r2SCAN+rVV10 gives Y3SrTe4 (space group I4/mmm, No. 139) a V/N of 30.5 Å3/atom.
vdW-DF3-opt2 predicts that GaSiAsSe (space group P-3m1, No. 164) has a V/N of 23.8 Å3/atom.